Crystal & System & Method & IAO-derived charge on the copper atom [e] & Intrinsic atomic orbital charge on the 8-hydroxyquinolinate ligand [e] & IAO fragment charge of coordinated H2O [e] & q$_{IAO}$(most positive H) [e] \\
\hline
[Cu(C$_{9}$H$_{6}$NO)(H$_{2}$O)] (solvent: water) & distorted T-shaped, singlet, ligand bound by 1 phenolic O and 1 ring N; ligand, in any protonation state: 8-hydroxyquinolinate & ωB97M-V/SMD//B3LYP-D4 with no outer waters & 0.72 & -0.82 & 0.10 & 0.441 \\